Computed values

With rev-vdW-DF2, we obtain for HfZrS2SeTe (Cm, #8) (SL with (m, n) = (1, 1)) a computed band gap of 0.00 eV.
Calculations on TaVCN (Pmn21, #31) (SL with (m, n) = (1, 1)) with PBE yield a density of states within about 0.4 eV of the Fermi level of 0.605 states/eV per atom.
With MACE-MPA-0 (machine-learned potential), we obtain for Sn2GeSiO8 (Cmmm, #65) a formation energy of -1.97 eV/atom.
With r2SCAN, we obtain for Sc2Nb2AuAg (Cm) (remark: doubtful: it includes the strain energy of another functional's geometry) a formation energy of -0.12 eV/atom.